{"formula": "Cs1 K1 S1 Sb2 Se3", "sg": "#1", "case": "(001) in-plane biaxial strain of -2.25%, no out-of-plane cell relaxation", "xc": "TASK", "computed band gap [eV]": 2.54}
{"formula": "indium gallium aluminum phosphide (In3Ga2AlP6)", "sg": "#156", "xc": "r²SCAN", "directionally averaged hole effective mass (harmonic mean) [m₀]": 0.298}